{"formula": "amorphous InGaZnO4", "case": "O atom (bonded to 2 In, 1 Ga and 1 Zn; 2.55 Å from the defect) at interstitial H (charge -1; as H on metal; nearest metals Zn at 1.7 Å, In at 1.8 Å, Zn at 2.8 Å, In at 2.8 Å and Ga at 2.9 Å)", "xc": "DFT-r2SCAN", "remark": "such values missed their lab check; a learned potential made the glass; usually not the lowest form at this charge", "quadrupole coupling C_Q of ¹⁷O [MHz]": -2.47, "field-gradient asymmetry η": 0.38}